| formula | symmetry | case | theory | result |
|---|---|---|---|---|
| Al3Ni4Hf | R-3m, #166 | - | DFT-r2SCAN | a-axis length 4.153 Å; c-axis length 20.62 Å |
| CdCu2SiS2Te2 | C2, #5 | P_{Te} defect, 1 in 8 | DFT-r2SCAN | a-axis length 12.27 Å; cell parameter along the b axis 5.736 Å; c-axis length 5.758 Å; average nearest-neighbor distance at the 4-coordinate dopant site 2.318 Å; per-atom volume change ΔV/V_0 -2.232 % |
| TaBi3O7 | C222_1, #20 | - | DFT-r2SCAN | a-axis length 7.870 Å; cell parameter along the b axis 10.93 Å; c-axis length 7.612 Å |
| Pt7Nb | C2/m, #12 | - | DFT-r2SCAN | a-axis length 8.900 Å; cell parameter along the b axis 3.916 Å; c-axis length 7.957 Å |
| TiAl2 | P63/mmc | - | DFT-r2SCAN | a-axis length 5.115 Å; c-axis length 8.370 Å |
| GdIr2 | Fd-3m | Lu substituting for Gd, 1 in 8 | DFT-PBEsol | a-axis length 7.503 Å; average nearest-neighbor distance at the 16-coordinate dopant site 3.131 Å; per-atom volume change ΔV/V_0 -0.394 % |
| B20 ruthenium monosilicide | - | Te_{Ru} defect, 1 in 16 | DFT-r2SCAN | a-axis length 4.752 Å; average nearest-neighbor distance at the 13-coordinate dopant site 2.816 Å; per-atom volume change ΔV/V_0 2.715 % |
| USbTe | P4/nmm, #129 | Bi_{Te} defect, 1 in 8 | DFT-PBEsol | a-axis length 4.253 Å; c-axis length 8.814 Å; average nearest-neighbor distance at the 5-coordinate dopant site 3.146 Å; per-atom volume change ΔV/V_0 0.151 % |
| Ca2Al2O5 | Ima2 | Nb substituting for Ca, 1 in 8 | DFT-HSE06 | a-axis length 14.26 Å; cell parameter along the b axis 5.418 Å; c-axis length 5.255 Å; average nearest-neighbor distance at the 7-coordinate dopant site 2.404 Å; per-atom volume change ΔV/V_0 -0.052 % |
| AgMgBaGe2 | I-4m2, #119 | Zn_{Ge} defect, 1 in 18 | DFT-r2SCAN | a-axis length 4.574 Å; c-axis length 11.31 Å; average nearest-neighbor distance at the 5-coordinate dopant site 2.717 Å; per-atom volume change ΔV/V_0 0.142 % |
| ReZr14Te12 | I4/m, #87 | - | DFT-r2SCAN | a-axis length 10.80 Å; c-axis length 11.59 Å |
| Ni2Pt2GeSi | P4mm, #99 | Pd_{Ni} defect, 1 in 8 | DFT-r2SCAN | a-axis length 3.613 Å; c-axis length 6.138 Å; average nearest-neighbor distance at the 12-coordinate dopant site 2.638 Å; per-atom volume change ΔV/V_0 1.854 % |